First-principles data

According to rev-vdW-DF2, Ge2S3H2 in #148 ((0001)-plane biaxial strain: +0.75%) has an effective mass of electrons of 0.74 m_0.
According to LDA, InKI3 in #148 has an effective mass of electrons of 0.36 m_0.